When the point defect Se(S) (site 2 of 5) in Hf2S5TaTe (#1) (1 out of 20) is calculated with PET-OMat-S (machine-learned potential) (remark: doubtful: it includes the strain energy of another functional's geometry), the substitution energy is 0.42 eV.